Compound & Symmetry & Method & Result \\
\hline
silver nickel plutonium oxide AgNiPuO6 & P-31c, #163 & r2SCAN+U & μ_Ag 0.57 μ_B; μ_Ni -1.45 μ_B; μ_Pu 1.29 μ_B; μ_O 0.06 μ_B \\
MgAg8Ga4 & C2/m & r²SCAN & optical dielectric constant (real part, 633 nm) -18; absorptive part ε_2 of the complex permittivity for 633 nm light 17 \\
indium tin sulfide In6Sn8S19 & P1, #1 & r²SCAN & energy spacing of the two uppermost valence bands 0.23 eV \\
Sc7Sn3N2 & I4/mmm & r²SCAN & Sc 3d projected DOS at the Fermi level (states/eV per Sc atom) 0.79; Sn 5s projected DOS at the Fermi level (states/eV per Sn atom) 0.004; Sn 5p projected DOS at the Fermi level (states/eV per Sn atom) 0.10; N 2p projected DOS at the Fermi level (states/eV per N atom) 0.033 \\